First-principles data

At the HISS + transition-state theory with r²SCAN prefactors level, interstitial H in amorphous In-W oxide (In:W = 14:1) (156-atom sample no. 3) (remark: a learned potential made the glass; the activation energy is too high, to judge by measurements on In-Ga-Zn oxides) shows an Ea from an Arrhenius fit of the defect diffusivity over 100–400 °C, charge state +1 of 1.46 eV and a log10 D0 (cm²/s), q = +1, 100–400 °C of -1.3. At the r²SCAN + transition-state theory level, H_i in a-In-Si-O (In:Si = 5:1) (model 6 (155 atoms/cell)) (remark: a learned potential made the glass; the activation energy is too high, to judge by measurements on In-Ga-Zn oxides) shows an Ea from an Arrhenius fit of the defect diffusivity over 100–400 °C, charge state +1 of 1.53 eV and a log10 D0 (cm²/s), q = +1, 100–400 °C of -1.2. At the HSE06 + transition-state theory with r²SCAN prefactors level, H_i in a-In-Si-O (In:Si = 14:1) (model 5 (152 atoms/cell)) (remark: a learned potential made the glass; the activation energy is too high, to judge by measurements on In-Ga-Zn oxides) shows an Ea from an Arrhenius fit of the defect diffusivity over 100–400 °C, charge state +1 of 1.31 eV and a log10 D0 (cm²/s), q = +1, 100–400 °C of -1.7. At the HISS + transition-state theory with r²SCAN prefactors level, hydrogen interstitial (H_i) in low-density amorphous InGaZnO₄, density 5.24 g/cc (model 5 (168 atoms/cell)) (remark: a learned potential made the glass; the activation energy is too high, to judge by measurements) shows an Ea from an Arrhenius fit of the defect diffusivity over 100–400 °C, charge state +1 of 1.19 eV and a log10 D0 (cm²/s), q = +1, 100–400 °C of -1.2. According to HSE06 + transition-state theory with r²SCAN prefactors, H_i in a-In-Sn-O (In:Sn = 9:1) (model 6 (153 atoms/cell)) (remark: a learned potential made the glass; the activation energy is too high, to judge by measurements on In-Ga-Zn oxides) has an Ea from an Arrhenius fit of the defect diffusivity over 100–400 °C, charge state +1 of 1.42 eV and a log10 D0 (cm²/s), q = +1, 100–400 °C of -1.0. At the r²SCAN + transition-state theory level, H_i defect in amorphous In-Ga-Zn oxide, cation ratio In:Ga:Zn = 3:2:1 (model 1 (174 atoms/cell)) (remark: a learned potential made the glass; the activation energy is too high, to judge by measurements) shows an Ea from an Arrhenius fit of the defect diffusivity over 100–400 °C, charge state +1 of 1.01 eV and a log10 D0 (cm²/s), q = +1, 100–400 °C of -1.8. At the HISS + transition-state theory with r²SCAN prefactors level, oxygen vacancy in amorphous In–Ga–Zn–O (In:Ga:Zn = 5:1:6) (model 2 (162 atoms/cell)) (remark: a learned potential made the glass; not checked against measurements; corrected for the glass's own relaxation) shows an Ea from an Arrhenius fit of the defect diffusivity over 100–400 °C, charge state +2 of 1.44 eV and a log10 D0 (cm²/s), q = +2, 100–400 °C of -0.8. At the HISS + transition-state theory with r²SCAN prefactors level, H_i defect in amorphous In-Si-Zn oxide, cation ratio In:Si:Zn = 3:1:2 (model 5 (145 atoms/cell)) (remark: a learned potential made the glass; the activation energy is too high, to judge by measurements on In-Ga-Zn oxides) shows an Ea from an Arrhenius fit of the defect diffusivity over 100–400 °C, charge state +1 of 1.23 eV and a log10 D0 (cm²/s), q = +1, 100–400 °C of -1.1. According to DD-PBE0 + transition-state theory with r²SCAN prefactors, H_i in a-In-Ge-O (In:Ge = 5:1) (model 2 (155 atoms/cell)) (remark: a learned potential made the glass; the activation energy is too high, to judge by measurements on In-Ga-Zn oxides; corrected for the glass's own relaxation) has an Ea from an Arrhenius fit of the defect diffusivity over 100–400 °C, charge state +1 of 1.31 eV and a log10 D0 (cm²/s), q = +1, 100–400 °C of -2.0.